Calculated properties

1. Cu$_2$LiPSe$_4$ [I-4]: DFT-PBEsol compression modulus 56 GPa
2. Al$_2$CsLiZn$_{12}$ [Cm]: r2SCAN+rVV10 compression modulus 63 GPa
3. CdIn$_2$P$_4$Si [I-42m]: r2SCAN+rVV10 compression modulus 77 GPa
4. Ta2WC2 [Immm]: DFT-r2SCAN compression modulus 298 GPa
5. PdSiZr [Pnma]: DFT-r2SCAN compression modulus 172 GPa
6. RbTm5TeS7 [Cm]: r2SCAN+rVV10 compression modulus 47 GPa
7. OsTe2 [Pa-3]: r2SCAN+rVV10 compression modulus 145 GPa
8. CoGaAl2O6 [Pc]: DFT-r2SCAN compression modulus 253 GPa
9. N$_4$NbSc$_3$ [P6$_3$/mmc]: DFT-r2SCAN compression modulus 246 GPa
10. Ag$_{11}$BeMg$_4$ [Pm-3m]: DFT-r2SCAN compression modulus 89 GPa
11. Pd$_5$Tl [Pmm2]: DFT-r2SCAN compression modulus 156 GPa
12. CaRh$_2$Si$_2$ [I4/mmm]: DFT-r2SCAN compression modulus 131 GPa